| Formula | Case | Functional | Remark | Result |
|---|---|---|---|---|
| amorphous InGaZnO4 | O atom (bonded to 1 In and 2 Ga; 3.41 Å from the defect) at an O vacancy (charge +2; the missing O was bonded to 2 Ga and 1 Zn; nearest metals Ga at 2.3 Å, Zn at 2.6 Å, Ga at 3.0 Å, Ga at 3.4 Å and Zn at 3.4 Å) | LAK on r²SCAN geometries | such values missed their lab check; a learned potential made the glass | ¹⁷O C_Q 3.64 MHz |
| a-InGaZnO (In:Ga:Zn = 10:1:1) | O atom (bonded to 3 In and 1 Zn; 3.64 Å from the defect) at interstitial H (charge -1; as a hydroxyl; nearest metals In at 2.6 Å, Ga at 2.7 Å, In at 2.7 Å, In at 3.1 Å and Zn at 3.2 Å) | LAK on r²SCAN geometries | such values missed their lab check; a learned potential made the glass; metals trap two of the electrons, and in HSE06 such forms are almost never as stable as charge +1; includes a lasting rearrangement of the glass; the sign means little, as η is near 1 | ¹⁷O C_Q -2.01 MHz |
| non-crystalline In-Zn oxide of metal composition In:Zn = 1:1 | O atom (bonded to 4 In and 1 Zn; to 3 In and 1 Zn without the defect; 3.89 Å from the defect) at an O vacancy holding one H (charge -1; as H on metal; the missing O was bonded to 2 In and 1 Zn; nearest metals In at 1.6 Å, In at 1.8 Å, Zn at 2.3 Å, In at 3.2 Å and In at 3.3 Å) | DFT (r2SCAN) | such values missed their lab check; a learned potential made the glass; the structure isn't a minimum in HSE06; it may ionize in a larger cell; metals trap two of the electrons, and in HSE06 such forms are almost never as stable as charge +1; the sign means little, as η is near 1 | ¹⁷O C_Q -1.41 MHz; asymmetry parameter η of the electric field gradient tensor 0.94 |
| amorphous In-Ga-Zn oxide (In:Ga:Zn = 2:1:1) | O atom (bonded to 2 In and 1 Ga; to 2 In and 2 Ga without the defect; 3.34 Å from the defect) at an O vacancy holding two H (charge +2; as one H on metal and a hydroxyl; the missing O was bonded to 1 In, 1 Ga and 1 Zn; nearest metals Ga at 1.8 Å, Zn at 2.1 Å, In at 2.1 Å, Ga at 3.0 Å and Zn at 3.6 Å) | HSE06 on r²SCAN geometries | such values missed their lab check; a learned potential made the glass; includes a lasting rearrangement of the glass; the sign means little, as η is near 1 | ¹⁷O C_Q -3.81 MHz |
| a-InGaZnO (In:Ga:Zn = 1:3:2) | O atom (bonded to 2 In and 1 Ga at 1.81 to 2.17 Å), melt-quench model no. 4, without defects | LAK on r²SCAN geometries | such values missed their lab check; a learned potential made the glass | ¹⁷O C_Q 4.40 MHz |
| non-crystalline In-Zn oxide of metal composition In:Zn = 1:5 | O atom (bonded to 2 In and 2 Zn at 1.97 to 2.35 Å), melt-quench model no. 2, without defects | DFT (r2SCAN) | such values missed their lab check; a learned potential made the glass | ¹⁷O C_Q -2.07 MHz; asymmetry parameter η of the electric field gradient tensor 0.69 |
| a-InGaZnO (In:Ga:Zn = 1:2:1) | O atom (bonded to 1 In and 2 Ga at 1.86 to 2.15 Å), melt-quench model no. 4, without defects | LAK on r²SCAN geometries | such values missed their lab check; a learned potential made the glass | ¹⁷O C_Q 4.54 MHz |
| amorphous In-Ga-Zn oxide (In:Ga:Zn = 2:2:1) | O atom (bonded to 2 In, 1 Ga and 1 Zn; 3.61 Å from the defect) at interstitial H (charge -1; as a hydroxyl; nearest metals Ga at 2.4 Å, In at 2.6 Å, In at 2.6 Å, In at 2.6 Å and In at 2.9 Å) | LAK on r²SCAN geometries | such values missed their lab check; a learned potential made the glass; it may ionize in a larger cell; metals trap two of the electrons, and in HSE06 such forms are almost never as stable as charge +1 | ¹⁷O C_Q -2.21 MHz |
| amorphous In-Ga-Zn oxide (In:Ga:Zn = 1:3:6) | O atom (neighbours Ga at 1.85 Å (which has 4 O), Zn at 2.00 Å (4 O), Zn at 2.03 Å (3 O), In at 2.32 Å (5 O); 2.37 Å from the defect) at an O vacancy holding one H (charge -1; as H on metal; the missing O was bonded to 2 Ga and 2 Zn; nearest metals Ga at 1.8 Å, Ga at 2.2 Å, Zn at 2.4 Å, Zn at 2.6 Å and Zn at 2.9 Å) | LAK on r²SCAN geometries | such values missed their lab check; a learned potential made the glass; metals trap two of the electrons, and in HSE06 such forms are almost never as stable as charge +1 | ¹⁷O C_Q -3.40 MHz; asymmetry parameter η of the electric field gradient tensor 0.41 |